Calculated properties

PbMg2O4 [No. 227]
functional: LDA
remark: doubtful: it includes the strain energy of another functional's geometry
heat of formation: -2.25 eV/atom

SnSiO4 [No. 30]
functional: r2SCAN
static relative permittivity: 15.6

BaAuSn [P63/mmc]
functional: HSE06
frequency of the lowest Γ-point optical mode (negative values denote imaginary frequencies): 30.66 cm⁻¹

fcc Sr
functional: PBEsol
bulk modulus: 13 GPa
measured: bulk modulus 11.6 GPa (300 K)